Computed values

V4CN3 in P-6m2, No. 187 was studied in DFT (r2SCAN) (remark: the magnetic order is undecided), where its magnetization M equals 0.08 μB per atom.
Within DFT (r2SCAN), NaScSi in P4/nmm, No. 129 is found to have a magnetization M of 0.00 μB per atom.
Within DFT (r2SCAN), Sr2La4Bi3O4Te in P4/mmm is found to have a magnetization M of 0.00 μB per atom.
Within DFT (r2SCAN), Ta12C7N in P1, No. 1 is found to have a magnetization M of 0.00 μB per atom.
Within DFT (r2SCAN), ThOs2P2 in Pnma is found to have a magnetization M of 0.00 μB per atom.
Within r2SCAN+U, γ-Ti3O5 in C2/c (remark: the magnetic order is undecided) is found to have a magnetization M of 0.25 μB per atom.
Se2S in C2 was studied in r2SCAN+rVV10, where its magnetization M equals 0.00 μB per atom.
Within r2SCAN+U, TiWO5 in P-1, No. 2 is found to have a magnetization M of 0.00 μB per atom.
Within r2SCAN+U, KCuO2 in Pmmm, No. 47 is found to have a magnetization M of 0.00 μB per atom.
LiCuO2 in C2/m, No. 12 was studied in r2SCAN+U+rVV10, where its magnetization M equals 0.00 μB per atom.
Within r2SCAN+rVV10, CuPt2O3 in Cccm is found to have a magnetization M of 0.00 μB per atom.
Within DFT (r2SCAN), B2P2O7F2 in P3, No. 143 is found to have a magnetization M of 0.00 μB per atom.